{"formula": "SiMe3(OMe) adsorbed on amorphous SiO2 with 4.1 Si-CH3 per nm²", "case": "intact molecule, surface coverage 0.69 nm^-2", "xc": "CCSD(T)-corrected RPA+rSE//r2SCAN+rVV10", "remark": "not checked against measurements; the cluster correction is less sure than usual; one small patch, and a learned potential made the glass", "adsorption energy (negative if bound) [eV]": -0.51}
{"formula": "BCl3 adsorbed on Si(100)-(2×1), with one F on each dimer atom", "case": "coverage 0.85 per nm², intact", "xc": "rev-vdW-DF2//r2SCAN+rVV10", "remark": "not checked against measurements; at best metastable, as a reacted form is lower in r2SCAN+rVV10", "adsorption energy (negative if bound) [eV]": -0.23}
{"formula": "Si₂H₆ adsorbed at the fluorinated (101̄0) face of wurtzite ZnO, 11.9 F per square nanometre", "case": "intact molecule, surface coverage 0.75 nm^-2", "xc": "RPBE-D3//r2SCAN+rVV10", "remark": "not checked against measurements; the surface is metastable, as it has a lower form; at best metastable, as a reacted form is lower in r2SCAN+rVV10", "adsorption energy (negative if bound) [eV]": -0.44}
{"formula": "MeOH adsorbed on GaN(0001), with OH on three in four of the top Ga atoms and H2O on the rest", "case": "intact molecule, surface coverage 0.95 nm^-2", "xc": "ωB97M-V//r2SCAN+rVV10", "remark": "not checked against measurements; the slab has an unscreened polarization field; the surface is metastable, as it has a lower form", "adsorption energy (negative if bound) [eV]": -0.70}
{"formula": "N₂ on Ir(111) with 3.9 preadsorbed NH per nm²", "case": "A = 1.03 nm²", "xc": "rev-vdW-DF2", "remark": "this method missed its lab check on clean surfaces; the layer rearranges into a lower form than its reference; the search may have missed a lower arrangement of the layer", "adsorption energy E_ads (negative = bound) [eV]": -0.58, "change in adsorbate binding energy from the clean surface (positive = weakened, negative = strengthened) [eV]": 0.04}
{"formula": "Mo(CO)₆ on Mo(110) with 4.6 preadsorbed CO per nm²", "case": "A = 1.75 nm²", "xc": "optB88-vdW//rev-vdW-DF2", "remark": "the same calculation in rev-vdW-DF2 missed its lab check on clean surfaces", "adsorption energy E_ads (negative = bound) [eV]": -4.25, "change in adsorbate binding energy from the clean surface (positive = weakened, negative = strengthened) [eV]": 0.15}
{"formula": "SiMe2(NMe2)2 adsorbed on bare W(110)", "case": "intact molecule, surface coverage 0.88 nm^-2", "xc": "r2SCAN+rVV10", "remark": "this method missed its lab check; at best metastable, as a reacted form is lower in r2SCAN+rVV10", "adsorption energy (negative if bound) [eV]": -1.94}
{"formula": "TiCl₄ on the Si/Ti-terminated C54 TiSi₂(131) surface (a < b < c setting)", "xc": "optB88-vdW//rev-vdW-DF2", "remark": "the same calculation in rev-vdW-DF2 missed its lab check", "adsorption energy E_ads (negative = bound) [eV]": -3.26, "formation energy referenced to solid Ti and gas-phase HCl and H₂ [eV]": -8.32}
{"formula": "Ru(C2H5)Cp(CO)2 adsorbed on Ru(0001) precovered with 10.1 H per nm²", "case": "A = 1.59 nm²", "xc": "rev-vdW-DF2", "remark": "this method missed its lab check on clean surfaces; the search may have missed a lower arrangement of the layer", "adsorption energy E_ads (negative = bound) [eV]": -2.46, "change in adsorbate binding energy from the clean surface (positive = weakened, negative = strengthened) [eV]": 0.35}
{"formula": "WCl₅ on a fluorinated monoclinic HfO₂(001) slab with 7.6 F in bridging sites per nm²", "case": "intact molecule, surface coverage 0.95 nm^-2", "xc": "r2SCAN+rVV10", "remark": "not checked against measurements; one of several forms of this termination; the surface is metastable, as it has a lower form", "adsorption energy (negative if bound) [eV]": -1.86}
{"formula": "B(OiPr)3 adsorbed on hydroxylated α-Al2O3(0001), with 15.3 bridging OH per nm²", "case": "intact molecule, surface coverage 0.73 nm^-2", "xc": "rev-vdW-DF2//r2SCAN+rVV10", "remark": "not checked against measurements", "adsorption energy (negative if bound) [eV]": -0.82}
{"formula": "CO adsorbed on β-Si3N4(0001) with 6.0 OH and 6.0 NH per nm²", "case": "coverage 0.67 per nm², intact", "xc": "r2SCAN+rVV10", "remark": "not checked against measurements; the surface is metastable, as it has a lower form", "adsorption energy (negative if bound) [eV]": -0.19}
{"formula": "NH₃ adsorbed on the chlorine-terminated Si₀.₅Ge₀.₅(100) surface with a (2×1) dimer reconstruction and a single Cl on each dimer atom", "case": "intact molecule, surface coverage 0.82 nm^-2", "xc": "RPBE-D3//r2SCAN+rVV10", "remark": "not checked against measurements; one random arrangement of the alloy", "adsorption energy (negative if bound) [eV]": -0.37}
{"formula": "Al(N(CH₃)₂)I2 bound to the Al termination of γ-TiAl(110)", "xc": "r2SCAN+rVV10//rev-vdW-DF2", "remark": "the same calculation in rev-vdW-DF2 missed its lab check; some starts fell apart, so it may be short-lived; the slab's lower magnetic state isn't used", "adsorption energy E_ads (negative = bound) [eV]": -2.76, "ΔEf (vs. Al(s), CH₄(g), NH₃(g), HI(g), H₂(g)) [eV]": -2.93}
{"formula": "BH3 adsorbed on hydroxylated anatase TiO2(001), with 4.7 terminal OH per nm²", "case": "coverage 0.78 per nm², intact", "xc": "HSE06-D3//r2SCAN+rVV10", "remark": "not checked against measurements; the real surface's reconstruction is left out; counts from the monomer, though the vapour can be largely dimers; at best metastable, as a reacted form is lower in r2SCAN+rVV10", "adsorption energy (negative if bound) [eV]": -1.34}
{"formula": "CH₃I on the (111) surface of nickel", "xc": "r2SCAN+rVV10//rev-vdW-DF2", "remark": "the same calculation in rev-vdW-DF2 missed its lab check", "adsorption energy E_ads (negative = bound) [eV]": -1.04, "E_f [CH₄(g)/HI(g)/H₂(g) reference] [eV]": -0.31}
{"formula": "Pt(MeCp)Me3 adsorbed on TiN(111), with a full layer of NH in the places of the next N", "case": "intact molecule, surface coverage 1.08 nm^-2", "xc": "rev-vdW-DF2", "remark": "not checked against measurements; an idealized termination", "adsorption energy (negative if bound) [eV]": -0.62}
{"formula": "imidazole adsorbed on bare β-Mo2N(001)", "case": "intact molecule, surface coverage 0.69 nm^-2", "xc": "r2SCAN+rVV10", "remark": "this method missed its lab check; the surface is metastable, as it has a lower form", "adsorption energy (negative if bound) [eV]": -2.27}
{"formula": "ZnMe2 adsorbed on bare amorphous InGaZnO4", "case": "intact molecule, surface coverage 0.86 nm^-2", "xc": "rev-vdW-DF2//r2SCAN+rVV10", "remark": "not checked against measurements; one small patch, and a learned potential made the glass; at best metastable, as a reacted form is lower in r2SCAN+rVV10", "adsorption energy (negative if bound) [eV]": -0.97}
{"formula": "cyclo-CH₂CH₂CH₂CHCH_ads at the Co/Si-terminated CoSi₂(110) surface", "xc": "optB88-vdW//rev-vdW-DF2", "remark": "the same calculation in rev-vdW-DF2 missed its lab check", "adsorption energy E_ads (negative = bound) [eV]": -1.49, "formation energy w.r.t. CH₄(g) + H₂(g) [eV]": 3.31}
{"formula": "Ti(OiPr)4 adsorbed on bare Cu(111)", "case": "intact molecule, surface coverage 0.67 nm^-2", "xc": "vdW-DF2", "remark": "the same calculation in r2SCAN+rVV10 missed its lab check", "adsorption energy (negative if bound) [eV]": -1.04}
{"formula": "HF adsorbed on hydroxylated m-ZrO₂(001), 7.5 bridging OH nm⁻²", "case": "intact molecule, surface coverage 0.93 nm^-2", "xc": "ωB97M-V//r2SCAN+rVV10", "remark": "not checked against measurements; at best metastable, as a reacted form is lower in r2SCAN+rVV10", "adsorption energy (negative if bound) [eV]": -0.50}
{"formula": "AlMe2(OiPr) adsorbed on Ge(100)-(2×1), with one H on each dimer atom", "case": "intact molecule, surface coverage 0.78 nm^-2", "xc": "HSE06-D3//r2SCAN+rVV10", "remark": "not checked against measurements; counts from the monomer, though the vapour can be largely dimers; at best metastable, as a reacted form is lower in r2SCAN+rVV10", "adsorption energy (negative if bound) [eV]": -0.76}
{"formula": "aniline adsorbed on 4H-SiC(0001), with one OH on each top Si atom", "case": "intact molecule, surface coverage 1.02 nm^-2", "xc": "RPBE-D3//r2SCAN+rVV10", "remark": "not checked against measurements; an idealized termination", "adsorption energy (negative if bound) [eV]": -0.54}